Calculated properties

## Ti diffusion along the Σ9 (221)[1-10] STGB in fcc Rh
r²SCAN results
remark: this method missed its lab check
Arrhenius activation energy for diffusion along [1-10], including any point-defect formation term: 2.28 eV
Arrhenius activation energy for diffusion along [11-4], including any point-defect formation term: 2.61 eV
activation energy in the easiest direction minus the bulk value: -1.45 eV
ΔQ + E_seg for the direction of lowest activation energy, with ΔQ = Qgb − Q_bulk: -1.63 eV

## H diffusion along the Σ3 (110) twist grain boundary in bcc Mo
RPBE results
remark: the same calculation in r2SCAN missed its lab check
Arrhenius activation energy for diffusion along [1-12], including any point-defect formation term: 0.41 eV
Arrhenius activation energy for diffusion along [1-1-1], including any point-defect formation term: 0.42 eV
activation energy in the easiest direction minus the bulk value: 0.25 eV
ΔQ + E_seg for the direction of lowest activation energy, with ΔQ = Qgb − Q_bulk: -0.27 eV

## C diffusion along the coincidence interface of Mo(110) with N-terminated wurtzite AlN(000-1), surface cell ratio 6:5, misorientation 19.5°, ε1 = 1.4% and ε2 = -0.6% in AlN
RPBE results
remark: the same calculation in r2SCAN missed its lab check; an idealized interface; some host atoms leave their sites in the lowest form
Arrhenius activation energy for diffusion along [-111], including any point-defect formation term: 1.86 eV
Arrhenius activation energy for diffusion along [1-12], including any point-defect formation term: 1.86 eV
activation energy in the easiest direction minus the bulk value: 0.62 eV
ΔQ + E_seg for the direction of lowest activation energy, with ΔQ = Qgb − Q_bulk: -0.56 eV

## Zr diffusion in the Cu bulk
RPBE results
remark: the same calculation in r2SCAN missed its lab check
sum of migration energy and any defect formation energy: 1.39 eV

## Pt hopping along the Cu/TiN coincidence interface (Cu(111) ∥ TiN(111), Ti-terminated), surface cell ratio 4:3, misorientation 30°, ε1 = -2.4% and ε2 = -2.4% in TiN
GGA-PBEsol results
remark: the same calculation in r2SCAN missed its lab check; an idealized interface
Arrhenius activation energy for diffusion along [-101], including any point-defect formation term: 1.78 eV
Arrhenius activation energy for diffusion along [1-21], including any point-defect formation term: 1.78 eV
activation energy in the easiest direction minus the bulk value: -0.65 eV
ΔQ + E_seg for the direction of lowest activation energy, with ΔQ = Qgb − Q_bulk: -1.13 eV

## Pt diffusion in the Ir bulk
RPBE results
remark: the same calculation in r2SCAN missed its lab check
sum of migration energy and any defect formation energy: 3.91 eV

## Mo diffusion along the symmetric tilt grain boundary of hcp Ru with boundary plane (11-23) and tilt axis [1-100]
r²SCAN results
remark: this method missed its lab check
Arrhenius activation energy for diffusion along [1-100], including any point-defect formation term: 2.69 eV
Arrhenius activation energy for diffusion along [11-2-2], including any point-defect formation term: 2.95 eV

## O diffusion along the coincidence interface of W(001) with TiN(001), surface cell ratio 8:9, misorientation 45°, ε1 = -0.2% and ε2 = -0.2% in TiN
GGA-PBEsol results
remark: the same calculation in r2SCAN missed its lab check; an idealized interface
Arrhenius activation energy for diffusion along [010], including any point-defect formation term: 1.64 eV
Arrhenius activation energy for diffusion along [-100], including any point-defect formation term: 1.64 eV
activation energy in the easiest direction minus the bulk value: 1.44 eV
ΔQ + E_seg for the direction of lowest activation energy, with ΔQ = Qgb − Q_bulk: -2.28 eV

## diffusive transport of oxygen along the Σ3[1-10](112) symmetric tilt GB in tantalum (bcc)
RPBE results
remark: the same calculation in r2SCAN missed its lab check
Arrhenius activation energy for diffusion along [1-10], including any point-defect formation term: 1.29 eV
Arrhenius activation energy for diffusion along [11-1], including any point-defect formation term: 1.27 eV
activation energy in the easiest direction minus the bulk value: 0.37 eV
ΔQ + E_seg for the direction of lowest activation energy, with ΔQ = Qgb − Q_bulk: 0.07 eV

## In diffusion along the Cu(111)/N-terminated WC-type TaN(0001) coincidence interface, surface cell ratio 4:3, misorientation 30°, ε1 = -0.6% and ε2 = -0.6% in TaN
RPBE results
remark: the same calculation in r2SCAN missed its lab check; an idealized interface
Arrhenius activation energy for diffusion along [-101], including any point-defect formation term: 0.60 eV
Arrhenius activation energy for diffusion along [1-21], including any point-defect formation term: 0.60 eV
activation energy in the easiest direction minus the bulk value: -0.87 eV
ΔQ + E_seg for the direction of lowest activation energy, with ΔQ = Qgb − Q_bulk: -0.97 eV

## diffusion of Mg along the Ru(0001)–TiN(111) coincidence boundary, TiN being Ti-terminated, surface cell ratio 16:13, misorientation 13.9°, ε1 = 0.3% and ε2 = 0.3% in TiN
GGA-PBEsol results
remark: the same calculation in r2SCAN missed its lab check; an idealized interface
Arrhenius activation energy for diffusion along [2-1-10], including any point-defect formation term: 4.06 eV
Arrhenius activation energy for diffusion along [01-10], including any point-defect formation term: 4.06 eV
activation energy in the easiest direction minus the bulk value: -1.10 eV
ΔQ + E_seg for the direction of lowest activation energy, with ΔQ = Qgb − Q_bulk: -1.41 eV

## Nb self-diffusion in bulk bcc Nb
RPBE results
remark: the same calculation in r2SCAN missed its lab check
sum of migration energy and any defect formation energy: 3.07 eV

## Si diffusion along the coincidence interface of Rh(111) with Si-terminated 3C-SiC(111), matched at 4:3 surface cells, rotated by 30°, SiC strained by 0.7% and 0.7%
RPBE results
remark: the same calculation in r2SCAN missed its lab check; an idealized interface
Arrhenius activation energy for diffusion along [-101], including any point-defect formation term: 2.14 eV
Arrhenius activation energy for diffusion along [1-21], including any point-defect formation term: 2.14 eV
activation energy in the easiest direction minus the bulk value: -0.48 eV
ΔQ + E_seg for the direction of lowest activation energy, with ΔQ = Qgb − Q_bulk: -0.59 eV

## C diffusion along the coincidence interface of Ir(111) with two sheets of graphene, matched at 13:16 surface cells, rotated by 13.9°, graphene strained by -0.5% and -0.5%
RPBE+D4 results
remark: the same calculation in r2SCAN missed its lab check; an idealized interface
Arrhenius activation energy for diffusion along [-101], including any point-defect formation term: 0.96 eV
Arrhenius activation energy for diffusion along [1-21], including any point-defect formation term: 0.96 eV
activation energy in the easiest direction minus the bulk value: -0.82 eV
ΔQ + E_seg for the direction of lowest activation energy, with ΔQ = Qgb − Q_bulk: -3.03 eV